DFT results

* HfNb2 (P-6m2): HSE B_0 152 GPa
* Al₃PAsSb (Imm2, #44): PET-OMat-S (machine-learned potential) B_0 64 GPa
* Cu₂AgVTe₄ (P-42m, #111): GGA-PBEsol B_0 30 GPa
* RbLi₂SeCl (I4mm, #107): PET-OMAD-S (machine-learned potential) B_0 19 GPa
* MoVB₄ (Immm, #71): PET-OMat-S (machine-learned potential) B_0 273 GPa
* ZrIr₂Zn (P4/mmm, #123): PET-OMat-S (machine-learned potential) B_0 199 GPa
* YBiO₄ (P2/c, #13): GGA-PBEsol B_0 132 GPa
* barium gallate (BaGa₂O₄) (I4₁/a, #88): SevenNet-l3i5 (machine-learned potential) B_0 93 GPa